DFT results

baddeleyite-type hafnia, Sr–Li complex (Sr_Hf–Li_i), total magnetic moment 1 μB for q = 0 and 0 μB for q = -1, metastable configuration at q = -1; r²SCAN + one-dimensional multiphonon theory with HSE06 coupling (remark: one charge is never the lowest (negative U); the host also self-traps holes; from an extrapolated curve; such values missed their lab check badly, and real capture can be far faster); direct multiphonon hole capture cross-section at 300 K, charge state -1: 4.7e-16 cm²